Task: estimate the r2SCAN meta-GGA result for PbTcO3 (Fd-3m).
Answer: formation energy from the elements -1.48 eV/atom

Task: estimate the r2SCAN meta-GGA result for InGeF7 (P-1, #2).
Answer: shear modulus of elasticity 39 GPa and tensile modulus 94 GPa

Task: estimate the r²SCAN+rVV10 result for CaSr2As4 (Fdd2, #43).
Answer: ρ_calc 4.52 g cm⁻³, E_hull (compound itself excluded from the hull) 13 meV/atom and atomization energy per atom 3.76 eV/atom

Task: estimate the HSE06 hybrid DFT result for bismuth trioxide (P23, #195).
Answer: computed E_gap 3.07 eV
In experiments on Bi2O3 (α), the band gap is 2.85 eV (indirect).

Task: estimate the r2SCAN meta-GGA result for the (111) surface of BaSrNiWO6 (F-43m).
Answer: surface energy per unit area 1.11 J/m^2

Q: What does r2SCAN meta-GGA give for Re25Ca4 (I-43m, #217)?
A: The incompressibility is 280 GPa.

Q: What does r²SCAN+rVV10 give for Zr5Cs4O12 (P-3m1, #164)?
A: The computed direct gap Eg^dir is 4.15 eV.

Task: estimate the r2SCAN meta-GGA result for GdCa2O3 (P-3m1, #164).
Answer: ρ_calc 5.65 g cm⁻³, E_hull (compound itself excluded from the hull) 73 meV/atom, atomization energy per atom 5.89 eV/atom and density of states at the Fermi energy 0.17 per eV per atom

Task: estimate the r2SCAN meta-GGA result for the (0001) surface of V6Ca2Ba8O25 (P3, #143) (remark: may be polar).
Answer: surface energy per unit area 0.63 J/m^2

Task: estimate the r²SCAN+rVV10 result for CuHf2Ge3Te (P4/nmm, #129).
Answer: formation energy from the elements -0.58 eV/atom

Task: estimate the r2SCAN meta-GGA result for SnIr3Sc4 (P4/mmm, #123).
Answer: shear modulus of elasticity 53 GPa and tensile modulus 142 GPa

Task: estimate the r²SCAN+rVV10 result for CsAg2I3 (P21).
Answer: formation energy from the elements -0.77 eV/atom

Task: estimate the r²SCAN+rVV10, against HSE06's band edges result for the H_i defect in ordered CuGa0.75Al0.25Te2 (C2, #5).
Answer: trap depth of the deepest defect level, relative to the nearest band edge 0.49 eV, depth of the donor charge transition level from the CBM 0.98 eV, acceptor ionization energy 0.49 eV and defect formation energy of interstitial hydrogen in the +1 charge state for EF at the top of the valence band 1.51 eV

Task: estimate the r2SCAN meta-GGA result for Ga12Mn5 (Amm2, #38).
Answer: ρ_calc 6.68 g cm⁻³, E_hull (compound itself excluded from the hull) 104 meV/atom, atomization energy per atom 3.02 eV/atom and density of states at the Fermi energy 0.31 per eV per atom

Q: What does RPBE give for the (100) surface of Ni7H8 (Fm-3m)?
A: The RPBE ΔE_ads(*H) is 0.22 eV.

Q: What does r2SCAN meta-GGA give for Sn3CaO7 (P-1, #2)?
A: The ρ_calc is 6.01 g cm⁻³ and the atomization energy per atom is 4.95 eV/atom.